Simulation summary

[r2SCAN] molybdenum at the coincidence-lattice interface between Rh(111) and the N-terminated (0001̄) face of wurtzite-structure AlN, one solute per 0.75 nm² of interface, lattice-matched at 4:3 surface cells with a 30° twist, mismatch strain of -0.1% and -0.1% taken up by AlN (remark: not checked against measurements; an idealized interface, with no sites tried inside the AlN; includes a transfer of charge that parted faces wouldn't have): E_seg,FS (solute, bulk Rh substitutional site to AlN fracture surface, negative if bound) = -0.58 eV